Computed values

formula & symmetry & case & functional & remark & result \\
\hline
LaGa2Al2(112) & I4/mmm & top layer Ga, then LaAl2 & r2SCAN meta-GGA & - & surface energy per unit area 0.8 J m-2 \\
HfNCl & R-3m & (0001) surface, ending in Cl over Hf & r2SCAN+rVV10 & - & cleavage energy E_cl 16.5 meV Å⁻²; mean tensile surface stress (τ_11 + τ_22)/2 0.0 N/m \\
GaAlSb2 & I-42d & Fe on Ga's site & r2SCAN+rVV10 with HSE06 band edges & - & zero-phonon line (ZPL) for electron capture at q = 0 0.91 eV; Franck-Condon shift d_FC for capture of an electron by a center of charge 0 0.07 eV; photoluminescence peak energy for radiative recombination of a conduction-band electron with the defect in charge state 0 0.85 eV; PL band width W(300 K) for electron capture by the 0 state 0.14 eV \\
CuZnCr4Se8 & F-43m & (100) surface, ending in Cu over 2 Se & r2SCAN meta-GGA & - & E_vac − E_F 5.5 eV \\
Sr6Al7O16F & I-42d & (110) surface, ending in O (out of AlO) over half a plane of Al2O4, Al, O, SrO2, Al (out of AlO) and Sr & r2SCAN meta-GGA & - & surface energy per unit area 1.3 J m-2 \\
cotunnite-type CaH2 & Pnma & (100) surface, ending in H over H and Ca, from the bulk band edges & r2SCAN meta-GGA & - & ionization energy 5.6 eV \\
HgCd2Te2Se & Cmc21 & (100) surface, ending in Cd over Te, from the bulk band edges & r2SCAN+rVV10 & - & CBM depth below vacuum 4.8 eV \\
SrLa2IrO6(010) & P21/c & top layer O, then O and LaO, from the bulk band edges & HSE06 hybrid DFT & - & ionization energy 4.3 eV \\
rutile SnO2 & P42/mnm & Co on Sn's site & r2SCAN with HSE06 band edges & further charges may be stable & zero-phonon line (ZPL) for electron capture at q = +1 2.05 eV; Franck-Condon shift d_FC for capture of an electron by a center of charge +1 0.50 eV; average phonon energy for electron capture in charge state +1 71 meV; lower bound on the Huang–Rhys factor S for electron capture in charge state +1 7.1; classical activation energy for non-radiative electron capture by a centre of charge +1 1.18 eV; photoluminescence peak energy for radiative recombination of a conduction-band electron with the defect in charge state +1 1.54 eV \\
Ti5GeSb2 & I4/mcm & (110) surface, ending in Ti2Sb2 over 2 Ti & r2SCAN meta-GGA & - & E_vac − E_F 3.9 eV \\
CdZn2S3 & Cc & Li on Zn's site, site 4a at 0.0 0.25 0.5 & r2SCAN with HSE06 band edges & further charges may be stable & (1+/1-) thermodynamic transition level above the valence band edge 0.15 eV; (1+/1-) thermodynamic transition level below the conduction band edge 2.67 eV \\
K2MoO3S & C2/m & (100) surface, ending in K over O, from the bulk band edges & r2SCAN meta-GGA & - & CBM depth below vacuum 1.0 eV \\
ScTa0.35Nb0.65O4 & P2/c & disordered solid solution & HSE06 hybrid DFT & - & energy gap to the conduction band edge at the zone-boundary point k = (0.5, 0, 0) 5.61 eV \\
indium monosulfide & Pnnm & point defect H_i & HSE06 hybrid DFT & - & (1+/1-) thermodynamic transition level above the valence band edge 1.80 eV; (1+/1-) thermodynamic transition level below the conduction band edge 0.40 eV \\
NdPtGa(101) & Pnma & top layer NdPt, then Nd & r2SCAN meta-GGA & - & E_vac − E_F 2.9 eV \\
Mn4Al13Si4 & F-43m & (100) surface, ending in Al over 5 Al, Al, 2 Si, 2 Mn and Al & r2SCAN meta-GGA & - & E_vac − E_F 4.4 eV \\
cesium nickel chloride(10-10) & P63/mmc & top layer Cs, then Cl & r2SCAN+U+rVV10 & - & local magnetic moment of the topmost Ni atoms 1.67 Bohr magnetons \\
InGaZnO4 & P2/m & Zn on Ga's site next to a vacancy of Ga, an ordered alloy & HSE06 hybrid DFT & Zn_Ga–v_Ga(-4) may not be converged & magnetic moment (q = -4) 0 Bohr magnetons \\
BiNiTeO6(10-10) & P-31c & top layer Ni (out of NiTe), then 2 O, 2 O, Te (out of NiTe) and Bi2O4 & r2SCAN meta-GGA & - & surface energy per unit area 0.7 J m-2 \\
CuAu-ordered GaAs0.5P0.5 & - & point defect O_As & r2SCAN with HSE06 band edges & - & zero-phonon transition energy for hole capture by the q = 0 defect 1.02 eV; structural relaxation energy after a defect of charge 0 captures a hole 0.12 eV; PL peak position for radiative hole capture by the 0 charge state 0.90 eV; PL band width W(300 K) for hole capture by the 0 state 0.18 eV \\
Y0.375Lu0.625VO3 & Pnma & disordered solid solution & r2SCAN+U & - & E_form -3.3 eV per atom \\
Pt0.857Hf0.143Se2 & P-3m1 & random alloy & r2SCAN+rVV10 & - & cell volume per atom 22 Å³/atom \\
WSeS & P-3m1 & S and Se on each other's sites, charge: 0 & r2SCAN+rVV10 & - & antisite pair formation energy (nearby sites) -0.13 eV \\
Cu2Ga2SeS3 & C2 & (11-1) surface, ending in Cu over GaS2, from the bulk band edges & HSE06 hybrid DFT & - & ionization energy 5.9 eV \\